DFT results

the lithium copper hafnium bromide LiCuHfBr6 (R3, rhombohedral) was studied in DFT (PBEsol) (remark: doubtful: the cell and its end members may not have kept one structure), where its energy of mixing from Cu2HfBr6 and Li2HfBr6 in the R-3 structure equals 5.284 meV/atom.